At the PET-MAD, in a cluster expansion on structures that the potential relaxed and DFT didn't level, BiSrBa (I4/mmm) (pair: Ba Sr) (remark: or higher) shows a temperature of full disorder by a learned potential's cluster expansion of 4000 K.
At the r2SCAN+rVV10 level, SrV2O6 (C2/m) shows a net magnetic moment of 0.00 μB/atom.
According to DFT-r2SCAN, La2Yb2Sb3 (I213) (remark: the magnetic order is undecided) has a net magnetic moment of 0.11 μB/atom.
According to DFT-PBEsol, Fe2TbB2 (I4/mmm) (remark: 4f moments left out) has a largest atomic moment of 0.64 μB, a magnetisation of 0.00 T, a size of the spin polarisation at Fermi level of 0.0 % and a lead of parallel spins over the best other order of -6 meV per magnetic atom.
At the DFT-r2SCAN level, Th2SiP6O21 (P63/m) shows a formation energy of -2.81 eV/atom.
At the DFT-r2SCAN level, CaNbO3 (Pnma) (wavelength: 633, thickness: 10) shows a contrast of the reflectance between polarisations at 633 nm of 35 points, a mean absorption of a small sphere in water from 400 to 700 nm of 7.0 μm² per μm³, a mean absorption of a small sphere in water from 700 to 1350 nm of 44.7 μm² per μm³ and a mean ε2 of the transitions between bands from 800 to 2500 nm of 3.1.
At the DFT-HSE06 level, TiLi2O3 (Pmmn) shows a formation energy of -2.73 eV/atom. Experiment gives TiLi2O3 (C2/c) a formation enthalpy of -1670.7 kJ/mol (298.15 K).
At the DFT-r2SCAN level, Al2BaS4 (I422) shows a Debye mean of the sound speeds of 2.95 km/s, a highest sound speed in any direction of 6.10 km/s, a lowest sound speed in any direction of 2.17 km/s, an acoustic impedance of a polycrystal of 13.8 MRayl and a least lattice thermal conductivity at 300 K by Cahill's model of 0.60 W/(m K).